1. Ni2O4Rh in Imma, No. 74: DFT (r2SCAN) average volume per atom 10.2 Å3/atom
2. Pt2ScZn in Fm-3m, No. 225: DFT (r2SCAN) average volume per atom 15.8 Å3/atom
3. LiCa2IBr2ClF in P-1: r²SCAN+rVV10 average volume per atom 30.5 Å3/atom
4. FeHfSb in F-43m, No. 216: DFT (r2SCAN) average volume per atom 19.1 Å3/atom
5. B4IrNb4 in Immm, No. 71: DFT (r2SCAN) average volume per atom 11.7 Å3/atom
6. AuCuSi2Ti2 in P-4m2, No. 115: DFT (r2SCAN) average volume per atom 14.9 Å3/atom
7. HgSrTe2 in I4/mcm, No. 140: r²SCAN+rVV10 average volume per atom 30.7 Å3/atom
8. Li2O8Ti3Zn in P213, No. 198: DFT (PBEsol) average volume per atom 10.3 Å3/atom